| crystal | case | functional | remark | result |
|---|---|---|---|---|
| H<sub>3</sub>O⁺-mediated Si–N hydrolysis in the SiN_x cluster model Si(NH<sub>2</sub>)<sub>2</sub>F-NH<sub>2</sub> in aqueous acid | 3 additional explicit water molecules, 1 M etchant, associative pathway, not the lowest path found | r2SCAN-D4/SMD//B3LYP-D4 | this method missed its lab check; ωB97M-V's Si-N barriers are far below those from measured etch rates | Gibbs free energy barrier at 25 °C (largest rise from the reactants or any preceding minimum) 52.5 kJ/mol |
| reaction Si(OH)<sub>3</sub>-OGa(OH)<sub>2</sub>(H<sub>2</sub>O) + HF<sub>2</sub>⁻ (aqueous Si–O cleavage, Ga silicate cluster model) | 3 additional explicit water molecules, 1 M etchant, associative pathway, not the lowest path found | PBE0-D3(BJ)/SMD//B3LYP-D4 | this method missed its lab check; the metal has fewer neighbors than in many solids, so may react far more easily than its film; the metal may hold too few waters; forms with a further bridge, which can be much lower, were left out | Gibbs free energy barrier at 25 °C (largest rise from the reactants or any preceding minimum) 56.2 kJ/mol |
| Si-O hydrolysis aided by H<sub>2</sub>PO<sub>4</sub>⁻ (aqueous, SiO<sub>2</sub> modeled as the cluster SiF<sub>3</sub>-OSi(OH)<sub>3</sub>) | +3 explicit H2O, 1 M etchant, associative route, 2nd alternative to the lowest route found | ωB97M-V/SMD//B3LYP-D4 | this method missed its lab check; the vibrations don't confirm a saddle | Gibbs free energy barrier at 25 °C (largest rise from the reactants or any preceding minimum) 53.8 kJ/mol |
| rupture of the Si–H bond in SiF<sub>3</sub>-H on reaction with F⁻ in aqueous medium | microsolvated by 3 extra waters, 1 mol/L etchant, associative route | LC-ωPBE-D3(BJ)/SMD//B3LYP-D4 | this method missed its lab check | Gibbs free energy barrier at 25 °C (largest rise from the reactants or any preceding minimum) 71.2 kJ/mol; common logarithm of the transition-state theory (TST) rate per bond per second in 1 molar etchant at 25 °C 0.3 |
| aqueous cleavage of the Si-H bond of Si(SiH3)(PH2)(OH)-H (a cluster model of silicon with phosphorus) by F⁻ | 3 additional explicit water molecules, 1 M etchant, associative pathway, not the lowest path found | ωB97M-V/SMD//B3LYP-D4 | this method missed its lab check | Gibbs free energy barrier at 25 °C (largest rise from the reactants or any preceding minimum) 88.1 kJ/mol |
| GeH<sub>2</sub>(SiH<sub>3</sub>)-H + HF (Ge-H cleavage in water, SiGe cluster model) | with 3 extra water molecules treated explicitly, 1 mol L⁻¹ etchant, direct pathway involving no adduct | LC-ωPBE-D3(BJ)/SMD//B3LYP-D4 | this method missed its lab check; ωB97M-V's barriers for Ge and SiGe are far above those from measured etch rates | Gibbs free energy barrier at 25 °C (largest rise from the reactants or any preceding minimum) 149.0 kJ/mol; common logarithm of the transition-state theory (TST) rate per bond per second in 1 molar etchant at 25 °C -13.3 |
| wet-etch step in which HF in water breaks the Ge-S bond of the GeS<sub>2</sub> cluster model GeH<sub>2</sub>(OH)-SGeH<sub>3</sub> | microsolvated by 3 extra waters, 1 mol/L etchant, associative route | ωB97M-V/C-PCM//B3LYP-D4 | this method missed its lab check | Gibbs free energy barrier at 25 °C (largest rise from the reactants or any preceding minimum) 74.8 kJ/mol; common logarithm of the transition-state theory (TST) rate per bond per second in 1 molar etchant at 25 °C -0.3 |
| the aqueous oxidation of the Si-Si bond of Si(OSiH3)3-SiH3 (a cluster model of silicon under its native oxide) by H2O2 | 3 further explicit waters, etchant at 1 mol/L, an alternative to the lowest path found, multistep oxidation | ωB97M-V/C-PCM//B3LYP-D4 | this method missed its lab check | Gibbs free energy barrier at 25 °C (largest rise from the reactants or any preceding minimum) 133.1 kJ/mol |
| Si–C bond cleavage in the SiC or SiCO cluster model Si(OH)<sub>3</sub>-CH<sub>2</sub>CH<sub>2</sub>SiH<sub>3</sub> by HF in aqueous solution | 3 additional explicit water molecules, 1 M etchant, associative pathway, not the lowest path found | ωB97M-V/C-PCM//B3LYP-D4 | this method missed its lab check | Gibbs free energy barrier at 25 °C (largest rise from the reactants or any preceding minimum) 174.3 kJ/mol |
| H<sub>3</sub>PO<sub>4</sub>-mediated Si–N bond cleavage in the Si(NHSiH<sub>3</sub>)(NH<sub>2</sub>)<sub>2</sub>-NHSiH<sub>3</sub> cluster model of SiN_x in water | microsolvated by 3 extra waters, 1 mol/L etchant, associative route | PBE0-D3(BJ)/SMD//B3LYP-D4 | this method missed its lab check; probably overstates the barrier, as another protonated group would leave first; ωB97M-V's Si-N barriers are far below those from measured etch rates | free energy of activation ΔG<sub>act</sub> (25 °C, max. rise from reactants or any prior minimum, even off-path) 43.5 kJ/mol; common logarithm of the transition-state theory (TST) rate per bond per second in 1 molar etchant at 25 °C 5.2 |
| Si-O acid hydrolysis of Si(OH)<sub>3</sub>-OH by H<sub>3</sub>O⁺(aq) | microsolvated by 3 extra waters, 1 mol/L etchant, associative route | ωB97M-V/C-PCM//B3LYP-D4 | this method missed its lab check; probably too high, as the hydronium must stay beside the bond | Gibbs free energy barrier at 25 °C (largest rise from the reactants or any preceding minimum) 64.9 kJ/mol; common logarithm of the transition-state theory (TST) rate per bond per second in 1 molar etchant at 25 °C 1.4 |
| aqueous cleavage of the Si-Si bond of SiH3-SiH3 (a cluster model of silicon) by F⁻ with NH4⁺ | 3 further explicit waters, etchant at 1 mol/L, its parts already together, a second alternative to the lowest path found, associative path | r2SCAN-D4/SMD//B3LYP-D4 | this method missed its lab check | Gibbs free energy barrier at 25 °C (largest rise from the reactants or any preceding minimum) 94.3 kJ/mol |
| aqueous cleavage of the Si-P bond of SiH2(OH)-PH2 (a cluster model of phosphorus-doped silicon) by water | pure water, 3 explicit water molecules added, via the associative pathway | DLPNO-CCSD(T)/CBS//B3LYP-D4 plus ωB97M-V/SMD solvation | this method missed its lab check | Gibbs free energy barrier at 25 °C (largest rise from the reactants or any preceding minimum) 107.5 kJ/mol; per-bond log10 TST rate (rate in s⁻¹) in water alone at T = 25 °C -6.0 |
| the aqueous cleavage of the Si-N bond of SiF3-NHSiH3 (a cluster model of silicon nitride) by OH⁻ with N(CH3)4⁺ | 3 further explicit waters, etchant at 1 mol/L, its parts already together, associative path | r2SCAN-D4/SMD//B3LYP-D4 | this method missed its lab check; ωB97M-V's Si-N barriers are far below those from measured etch rates | Gibbs free energy barrier at 25 °C (largest rise from the reactants or any preceding minimum) 47.5 kJ/mol; log10 k (Eyring, per bond, k in s⁻¹, 25 °C, 1 M preassociated etchant) 4.5 |
| Ti–N bond-breaking reaction of Ti(OH)<sub>3</sub>-NH<sub>2</sub> (a cluster representing an oxidized titanium nitride surface) with F⁻ in water | 3 additional explicit H₂O, etchant at 1 mol L⁻¹, path starting with binding of the new group at the metal center | LC-ωPBE-D3(BJ)/SMD//B3LYP-D4 | this method missed its lab check; the metal has fewer neighbors than in many solids, so may react far more easily than its film; the metal may hold too few waters; ωB97M-V's barriers on metals are below measured ones | Gibbs free energy barrier at 25 °C (largest rise from the reactants or any preceding minimum) 25.0 kJ/mol; common logarithm of the transition-state theory (TST) rate per bond per second in 1 molar etchant at 25 °C 8.4 |
| the aqueous cleavage of the Si-Sn bond of Si(OH)3-SnH3 (a cluster model of SiGeSn) by OH⁻ | 3 further explicit waters, etchant at 1 mol/L, associative path | PBE0-D3(BJ)/SMD//B3LYP-D4 | this method missed its lab check | Gibbs free energy barrier at 25 °C (largest rise from the reactants or any preceding minimum) 57.1 kJ/mol; common logarithm of the transition-state theory (TST) rate per bond per second in 1 molar etchant at 25 °C 2.8 |
| aqueous cleavage of the Si-N bond of SiCl(OH)2-NHSiH3 (a cluster model of nitride with leftover Cl) by F⁻ | microsolvated by 3 extra waters, 1 mol/L etchant, associative route | ωB97M-V/C-PCM//B3LYP-D4 | this method missed its lab check; a lower path may exist; ωB97M-V's Si-N barriers are far below those from measured etch rates | Gibbs free energy barrier at 25 °C (largest rise from the reactants or any preceding minimum) 93.7 kJ/mol; common logarithm of the transition-state theory (TST) rate per bond per second in 1 molar etchant at 25 °C -3.6 |
| BF<sub>2</sub>-OSi(OH)<sub>3</sub> + F⁻ reaction in water (B-O cleavage, borosilicate glass cluster model) | microsolvated by 3 extra waters, 1 mol/L etchant, associative route | r2SCAN-D4/SMD//B3LYP-D4 | this method missed its lab check; a lower path may exist | free energy of activation ΔG<sub>act</sub> (25 °C, max. rise from reactants or any prior minimum, even off-path) 132.5 kJ/mol; common logarithm of the transition-state theory (TST) rate per bond per second in 1 molar etchant at 25 °C -10.4 |
| the aqueous oxidation of the Si-Ge bond of SiH(SiH3)2-GeH3 (a cluster model of SiGe) by H2O2 | 3 further explicit waters, etchant at 1 mol/L, multistep oxidation | LC-ωPBE-D3(BJ)/SMD//B3LYP-D4 | this method missed its lab check; ωB97M-V's barriers for Ge and SiGe are far above those from measured etch rates | Gibbs free energy barrier at 25 °C (largest rise from the reactants or any preceding minimum) 155.3 kJ/mol; common logarithm of the transition-state theory (TST) rate per bond per second in 1 molar etchant at 25 °C -14.4 |
| Si-Si oxidation in the SiH(SiH<sub>3</sub>)<sub>2</sub>-SiH<sub>3</sub> silicon cluster model by Cl<sub>2</sub>(aq) | single-step oxidation in 1 M etchant, 3 extra water molecules treated explicitly | r2SCAN-D4/SMD//B3LYP-D4 | this method missed its lab check | Gibbs free energy barrier at 25 °C (largest rise from the reactants or any preceding minimum) 66.3 kJ/mol; common logarithm of the transition-state theory (TST) rate per bond per second in 1 molar etchant at 25 °C 1.2 |
| Si-O hydrolysis aided by H<sub>2</sub>PO<sub>4</sub>⁻ (aqueous, SiO<sub>2</sub> modeled as the cluster Si(OSiH<sub>3</sub>)F<sub>2</sub>-OSiH<sub>3</sub>) | microsolvated by 3 extra waters, 1 mol/L etchant, associative route | PBE0-D3(BJ)/SMD//B3LYP-D4 | this method missed its lab check | Gibbs free energy barrier at 25 °C (largest rise from the reactants or any preceding minimum) 44.8 kJ/mol; common logarithm of the transition-state theory (TST) rate per bond per second in 1 molar etchant at 25 °C 4.9 |
| the aqueous cleavage of the Ge-Te bond of GeH2(OH)-TeGeH3 (a cluster model of GeTe) by acid hydrolysis with H3O⁺ | 3 further explicit waters, etchant at 1 mol/L, an alternative to the lowest path found, associative path | LC-ωPBE-D3(BJ)/SMD//B3LYP-D4 | this method missed its lab check; probably too high, as the hydronium must stay beside the bond | Gibbs free energy barrier at 25 °C (largest rise from the reactants or any preceding minimum) 104.0 kJ/mol |
| the aqueous cleavage of the Si-O bond of Si(OH)3-OSi(OH)F2 (a cluster model of SiO2) by water | 3 further explicit waters, in pure water, associative path | PBE0-D3(BJ)/SMD//B3LYP-D4 | this method missed its lab check | Gibbs free energy barrier at 25 °C (largest rise from the reactants or any preceding minimum) 72.2 kJ/mol; per-bond log10 TST rate (rate in s⁻¹) in water alone at T = 25 °C 0.1 |
| cleavage of the Ge–O bond in GeH<sub>3</sub>-OH by aqueous HF | microsolvated by 3 extra waters, 1 mol/L etchant, associative route | ωB97M-V/C-PCM//B3LYP-D4 | this method missed its lab check | Gibbs free energy barrier at 25 °C (largest rise from the reactants or any preceding minimum) 69.4 kJ/mol; common logarithm of the transition-state theory (TST) rate per bond per second in 1 molar etchant at 25 °C 0.6 |
| aqueous cleavage of the Si-Si bond of Si(BH3⁻)(SiH3)(OH)-SiH3 (a cluster model of silicon with boron) by OH⁻ | microsolvated by 3 extra waters, 1 mol/L etchant, associative route | ωB97M-V/SMD//B3LYP-D4 | this method missed its lab check; continuum solvation is poor at so high a charge | Gibbs free energy barrier at 25 °C (largest rise from the reactants or any preceding minimum) 73.6 kJ/mol; common logarithm of the transition-state theory (TST) rate per bond per second in 1 molar etchant at 25 °C -0.1; log10 k<sub>Eyring</sub> (second order, per bond, k in L mol⁻¹ s⁻¹, dilute limit, 25 °C) -0.1 |
| aqueous SiHF-Si + H2O reaction (Si–Si cleavage, (100)-like edge of the H-capped Si10 cage) | pure water, 3 explicit water molecules added, via the associative pathway | LC-ωPBE-D3(BJ)/SMD//B3LYP-D4 | this method missed its lab check | Gibbs free energy barrier at 25 °C (largest rise from the reactants or any preceding minimum) 91.5 kJ/mol; per-bond log10 TST rate (rate in s⁻¹) in water alone at T = 25 °C -3.2 |
| the aqueous cleavage of the B-O bond of B(OH)2-OSi(OH)3 (a cluster model of borosilicate glass) by HF with HCl | 3 further explicit waters, etchant at 1 mol/L, its parts already together, associative path | r2SCAN-D4/SMD//B3LYP-D4 | this method missed its lab check | Gibbs free energy barrier at 25 °C (largest rise from the reactants or any preceding minimum) 33.3 kJ/mol; log10 k (Eyring, per bond, k in s⁻¹, 25 °C, 1 M preassociated etchant) 7.0 |
| aqueous cleavage of the Si-N bond of Si(OPO(OH)2)(OH)2-NHSiH3 (a cluster model of nitride in phosphoric acid) by F⁻ | microsolvated by 3 extra waters, 1 mol/L etchant, associative route | LC-ωPBE-D3(BJ)/SMD//B3LYP-D4 | this method missed its lab check; ωB97M-V's Si-N barriers are far below those from measured etch rates | Gibbs free energy barrier at 25 °C (largest rise from the reactants or any preceding minimum) 33.0 kJ/mol; common logarithm of the transition-state theory (TST) rate per bond per second in 1 molar etchant at 25 °C 7.0 |
| aqueous cleavage of the Si-O bond of SiF-O at a corner of the cube Si8O12, whose other corners bear H (a cluster model of SiO2) by water | pure water, 3 explicit water molecules added, via the associative pathway | PBE0-D3(BJ)/SMD//B3LYP-D4 | this method missed its lab check | Gibbs free energy barrier at 25 °C (largest rise from the reactants or any preceding minimum) 64.3 kJ/mol; per-bond log10 TST rate (rate in s⁻¹) in water alone at T = 25 °C 1.5 |
| aqueous-phase reaction of HF<sub>2</sub>⁻ and NH<sub>4</sub>⁺ with the silicon cluster model SiH<sub>2</sub>(SiH<sub>3</sub>)-SiH<sub>3</sub> that breaks the Si–Si bond | with 3 extra water molecules treated explicitly, 1 mol L⁻¹ preassembled etchant, via an associative pathway | r2SCAN-D4/SMD//B3LYP-D4 | this method missed its lab check | Gibbs free energy barrier at 25 °C (largest rise from the reactants or any preceding minimum) 106.5 kJ/mol; log10 k (Eyring, per bond, k in s⁻¹, 25 °C, 1 M preassociated etchant) -5.9 |
| the aqueous oxidation of the Si-Ge bond of Si(GeH3)3-GeH3 (a cluster model of SiGe) by H2O2 | 3 further explicit waters, etchant at 1 mol/L, multistep oxidation | LC-ωPBE-D3(BJ)/SMD//B3LYP-D4 | this method missed its lab check; ωB97M-V's barriers for Ge and SiGe are far above those from measured etch rates | Gibbs free energy barrier at 25 °C (largest rise from the reactants or any preceding minimum) 156.5 kJ/mol; common logarithm of the transition-state theory (TST) rate per bond per second in 1 molar etchant at 25 °C -14.6 |
| aqueous cleavage of the Si-O bond of Si(CH3)3-OSi(OH)3 (a cluster model of a silylated oxide or low-k film) by water (helped by HF) | with 3 extra water molecules treated explicitly, 1 mol L⁻¹ etchant, direct pathway involving no adduct | LC-ωPBE-D3(BJ)/SMD//B3LYP-D4 | this method missed its lab check | Gibbs free energy barrier at 25 °C (largest rise from the reactants or any preceding minimum) 108.1 kJ/mol; common logarithm of the transition-state theory (TST) rate per bond per second in 1 molar etchant at 25 °C -6.1 |